r2SCAN+rVV10 run on Tl2BaPuCl8 in P2/m finished: distance between the nearest plutonium and chlorine atoms = 2.70 Å, distance between the nearest barium and chlorine atoms = 3.07 Å, distance between the nearest thallium and chlorine atoms = 3.08 Å
r2SCAN meta-GGA run on rhombohedral La4Sc in R-3m finished: distance between the nearest lanthanum and scandium atoms = 3.52 Å, minimum La–La interatomic distance = 3.70 Å
r2SCAN meta-GGA run on rhombohedral La6TcO12 in R-3 finished: distance between the nearest technetium and oxygen atoms = 1.95 Å, distance between the nearest lanthanum and oxygen atoms = 2.33 Å
r2SCAN meta-GGA run on tetragonal Sr2Ir3AgSn4 in P-4m2 finished: distance between the nearest iridium and tin atoms = 2.61 Å, distance between the nearest silver and tin atoms = 2.71 Å, distance between the nearest strontium and tin atoms = 3.51 Å
r2SCAN meta-GGA run on orthorhombic CuScSnTe2Se in Cmcm finished: distance between the nearest copper and selenium atoms = 2.46 Å, distance between the nearest copper and tellurium atoms = 2.59 Å, distance between the nearest scandium and selenium atoms = 2.75 Å, distance between the nearest tin and selenium atoms = 3.09 Å
r2SCAN+rVV10 run on monoclinic C14H4O6 in P2_1/c finished: distance between the nearest carbon and hydrogen atoms = 1.08 Å, distance between the nearest carbon and oxygen atoms = 1.20 Å, minimum C–C interatomic distance = 1.38 Å
r2SCAN meta-GGA run on cubic PtAg3 in Pm-3m finished: distance between the nearest platinum and silver atoms = 2.86 Å
r2SCAN meta-GGA run on AuSi in C2/m finished: minimum Si–Si interatomic distance = 2.35 Å, distance between the nearest gold and silicon atoms = 2.44 Å
r2SCAN+rVV10 run on HgCdBr2 in R-3m finished: distance between the nearest cadmium and bromine atoms = 2.77 Å, distance between the nearest mercury and bromine atoms = 3.78 Å
r2SCAN meta-GGA run on monoclinic Ba2(TeO2)(TeO3) in Pm finished: distance between the nearest tellurium and oxygen atoms = 1.87 Å, distance between the nearest barium and oxygen atoms = 2.74 Å
r2SCAN meta-GGA run on monoclinic Sr4Ca3Au2 in C2/m finished: distance between the nearest calcium and gold atoms = 3.01 Å, distance between the nearest strontium and gold atoms = 3.20 Å, distance between the nearest strontium and calcium atoms = 3.85 Å
r2SCAN+rVV10 run on C3H5KN4O3S in P21/c finished: distance between the nearest carbon and hydrogen atoms = 1.08 Å, minimum N–N interatomic distance = 1.29 Å, distance between the nearest carbon and nitrogen atoms = 1.32 Å, distance between the nearest oxygen and sulfur atoms = 1.46 Å, distance between the nearest potassium and oxygen atoms = 2.66 Å
r2SCAN meta-GGA run on hexagonal YPd3Cu2 in P6/mmm finished: distance between the nearest palladium and copper atoms = 2.54 Å, distance between the nearest yttrium and copper atoms = 3.07 Å
r2SCAN meta-GGA run on Ir2CuSn in Fm-3m finished: distance between the nearest iridium and copper atoms = 2.68 Å, distance between the nearest iridium and tin atoms = 2.68 Å
r2SCAN meta-GGA run on orthorhombic Li2NpSe3 in Cmmm finished: distance between the nearest lithium and selenium atoms = 2.64 Å, distance between the nearest neptunium and selenium atoms = 2.81 Å
r2SCAN meta-GGA run on Ag2(HF)2(HF2)F2 in C2/c finished: distance between the nearest hydrogen and fluorine atoms = 1.03 Å, distance between the nearest silver and fluorine atoms = 2.20 Å
r2SCAN meta-GGA run on Ba2PdCu3 in Fmmm finished: minimum Cu–Cu interatomic distance = 2.47 Å, distance between the nearest palladium and copper atoms = 2.58 Å, distance between the nearest barium and palladium atoms = 3.35 Å
r2SCAN meta-GGA run on tetragonal MnAl3 in I4/mmm finished: minimum Al–Al interatomic distance = 2.71 Å, distance between the nearest manganese and aluminum atoms = 2.71 Å
r2SCAN meta-GGA run on rhombohedral AgScS2 in R-3m finished: distance between the nearest scandium and sulfur atoms = 2.60 Å, distance between the nearest silver and sulfur atoms = 2.79 Å
r2SCAN+rVV10 run on CaSeO3·6H2O in R3 finished: distance between the nearest hydrogen and oxygen atoms = 0.98 Å, distance between the nearest selenium and oxygen atoms = 1.71 Å, distance between the nearest calcium and oxygen atoms = 2.30 Å
r2SCAN+U run on tetragonal Sr2Mn2CmO7 in I4/mmm finished: distance between the nearest manganese and oxygen atoms = 1.91 Å, distance between the nearest strontium and oxygen atoms = 2.47 Å, shortest Cm–O bond length = 2.63 Å
r2SCAN meta-GGA run on tetragonal Y2Sc4Si3O2 in I4/mmm finished: distance between the nearest scandium and oxygen atoms = 2.14 Å, distance between the nearest yttrium and oxygen atoms = 2.40 Å, distance between the nearest scandium and silicon atoms = 2.77 Å
r2SCAN+U+rVV10 run on InTiVBr6 in C2 finished: distance between the nearest titanium and bromine atoms = 2.59 Å, distance between the nearest vanadium and bromine atoms = 2.63 Å, distance between the nearest indium and bromine atoms = 3.18 Å
r2SCAN meta-GGA run on tetragonal NpCr2Si2 in I4/mmm finished: minimum Si–Si interatomic distance = 2.36 Å, distance between the nearest chromium and silicon atoms = 2.47 Å, distance between the nearest neptunium and silicon atoms = 3.08 Å
r2SCAN meta-GGA run on monoclinic Ba2Cu4Zn5 in C2/m finished: minimum Cu–Cu interatomic distance = 2.33 Å, distance between the nearest copper and zinc atoms = 2.46 Å, distance between the nearest barium and copper atoms = 3.20 Å
r2SCAN+U run on orthorhombic CuMg14CoO16 in Pmmm finished: distance between the nearest copper and oxygen atoms = 2.04 Å, distance between the nearest magnesium and oxygen atoms = 2.04 Å, distance between the nearest cobalt and oxygen atoms = 2.09 Å
r2SCAN meta-GGA run on trigonal SrCuMgF6 in P-31c finished: distance between the nearest magnesium and fluorine atoms = 1.98 Å, distance between the nearest copper and fluorine atoms = 2.02 Å, distance between the nearest strontium and fluorine atoms = 2.44 Å
r2SCAN+rVV10 run on Ga2SnCl8 in C2/m finished: distance between the nearest gallium and chlorine atoms = 2.14 Å, distance between the nearest tin and chlorine atoms = 2.82 Å
r2SCAN meta-GGA run on rhombohedral YCuGa2 in R-3m finished: distance between the nearest copper and gallium atoms = 2.47 Å, distance between the nearest yttrium and gallium atoms = 3.00 Å
r2SCAN meta-GGA run on cubic W2Fe21B6 in Fm-3m finished: distance between the nearest iron and boron atoms = 2.10 Å, minimum Fe–Fe interatomic distance = 2.35 Å, distance between the nearest tungsten and iron atoms = 2.44 Å
r2SCAN meta-GGA run on rhombohedral LaMg16Al12 in R3m finished: minimum Al–Al interatomic distance = 2.66 Å, distance between the nearest magnesium and aluminum atoms = 2.79 Å, minimum Mg–Mg interatomic distance = 3.04 Å, distance between the nearest lanthanum and magnesium atoms = 3.12 Å
r2SCAN+rVV10 run on La2OCl3 in C2/m finished: distance between the nearest lanthanum and oxygen atoms = 2.37 Å, distance between the nearest lanthanum and chlorine atoms = 2.85 Å